Crystal & Case & Method & Remark & Smallest separation between hydrogen in the molecule and boron in the sheet [angstrom] & Longest N-H bond length in the molecule [Å] & Pore expansion ⟨Δr$_∥$⟩ (mean in-plane displacement of the nearest atoms, positive away from the guest) [angstrom] & Maximum atomic displacement in the sheet [angstrom] & Deformation energy E$_{def}$ of the sheet [eV] & Total spin magnetic moment [μ_B] \\
\hline
one NH$_3$ molecule on free-standing nanoporous monolayer h-BN (one six-atom ring removed, 6 rim atoms each terminated by one H) & saddle-point configuration for penetration & r2SCAN+rVV10 & the gas bonds to the opening on its way, and may stay there; the molecule can also react with the sheet & 2.28 & 1.015 & 0.17 & 1.57 & 0.88 & 0.00 \\